Compound  Symmetry  Case  Theory  Remark  Result
L12 Mg<sub>3</sub>Sn  -  -  r2SCAN  -  net magnetization 0.00 μB/atom
Ag<sub>2</sub>Mg<sub>2</sub>SiO<sub>5</sub>  I4/mcm, no. 140  -  r2SCAN  -  mean atomic volume 11.7 Å^3/atom
SbAsSe<sub>4</sub>  P1, no. 1  -  r2SCAN+rVV10  -  mean atomic volume 26.1 Å^3/atom
zinc cobalt molybdenum sulfide Zn<sub>2</sub>Co<sub>3</sub>MoS<sub>8</sub>  P-43m, no. 215  (111) face, no spin  r2SCAN  may be polar  γ<sub>surf</sub> 1.20 J/m²
Ti<sub>2</sub>FeNi<sub>3</sub>ZnSn  R3m, no. 160  -  r2SCAN  -  mean atomic volume 13.3 Å^3/atom
Co-Rh-Pd compound Co<sub>3</sub>Rh<sub>2</sub>Pd  R32, no. 155  -  r2SCAN  -  mean atomic volume 12.8 Å^3/atom
cesium copper indium chloride Cs<sub>2</sub>CuInCl<sub>6</sub>  Fm-3m, no. 225  -  HSEsol  -  calculated bandgap 1.37 eV
Ni<sub>4</sub>GeAs  Pnma, no. 62  -  r2SCAN  -  mass density 8.86 g/cm^3; formation energy with respect to competing phases 46 meV atom⁻¹; cohesive energy 4.45 eV per atom; electronic DOS g(E<sub>F</sub>) 0.32 per eV per atom
Mn3IrB  Pm-3m  (110) surface  r2SCAN  perhaps lowered by a distortion  γ<sub>surf</sub> 1.10 J/m²
Ba<sub>2</sub>NiTe<sub>3</sub>O<sub>12</sub>  R-3m, no. 166  (0001) face  r2SCAN+U  -  γ<sub>surf</sub> 0.91 J/m²
Ni-Pd-Cu compound Ni<sub>4</sub>Pd<sub>4</sub>Cu  I4/mmm, no. 139  -  PBEsol  -  E<sub>form</sub> 0.00 eV per atom
MoP<sub>4</sub> (molybdenum tetraphosphide)  C2/c, no. 15  no spin  r2SCAN+rVV10  -  mass density 4.51 g/cm^3; cohesive energy 4.45 eV per atom; electronic DOS g(E<sub>F</sub>) 0.057 per eV per atom
Sb<sub>2</sub>SiSe<sub>7</sub>  P1, no. 1  -  r2SCAN+rVV10  -  E<sub>form</sub> -0.27 eV per atom
thallium indium telluride Tl<sub>9</sub>InTe<sub>6</sub>  I4/m, no. 87  -  r2SCAN+rVV10  -  E<sub>form</sub> -0.37 eV per atom
CoB4O6F2  P-3  -  r2SCAN+U+rVV10  the magnetic order is undecided  largest atom-resolved magnetic moment 2.65 μ_B; magnetization 0.30 T; energetic preference for ferromagnetism over the lowest-lying alternative ordering 0.0 meV per magnetic atom
magnesium hafnium vanadium nitride Mg<sub>4</sub>Hf<sub>3</sub>V<sub>2</sub>N<sub>9</sub>  C2/m, no. 12  double counting: fixed, bands: pbesol, kelvin: 600  PBEsol+DMFT at 600 K with a fixed double counting  -  magnetic-ion contribution to the states at the poorer edge of the DMFT gap (0 if there is no gap or a wide band sets it) 0.00 %